DFT results

BiRbCl6 [R-3m, rhombohedral] by PET-OMat-S (machine-learned potential) => formation energy -1.10 eV/atom
BAlPSb [P-4m2, tetragonal] by HSE06 (remark: doubtful: it includes the strain energy of another functional's geometry) => formation energy 0.02 eV/atom
La12In3Al [P4/mmm] by HSE06 => formation energy -0.33 eV/atom
Au3Ta [Pmmn, orthorhombic] by PBEsol => formation energy -0.07 eV/atom
tetragonal RuSrO3 [I4/mcm, tetragonal] by r2SCAN => formation energy -2.05 eV/atom
Sc3Nb3Rh4In6 [Amm2] by revTPSS (remark: doubtful: it includes the strain energy of another functional's geometry) => formation energy -0.44 eV/atom
KCs2HSe2O8 [C2/m, monoclinic] by MACE-MPA-0 (machine-learned potential) => formation energy -1.43 eV/atom
Ni2BC [Cc, monoclinic] by OFR2 (remark: doubtful: it includes the strain energy of another functional's geometry) => formation energy 0.16 eV/atom
Co10WNb [P312, trigonal] by optPBE-vdW => formation energy 0.03 eV/atom
TiMg2O4 [P-3m1, trigonal] by SevenNet-l3i5+D3(BJ) (machine-learned potential) => formation energy -2.86 eV/atom; vs lab value: TiMg2O4 (Fd-3m): formation enthalpy = -2163.3 kJ/mol (298 K)
Cs2SiH6 [Fm-3m, cubic] by PBEsol => formation energy -0.26 eV/atom
Hf3Mg5 [I4/mmm, tetragonal] by LAK (remark: doubtful: it includes the strain energy of another functional's geometry) => formation energy 0.19 eV/atom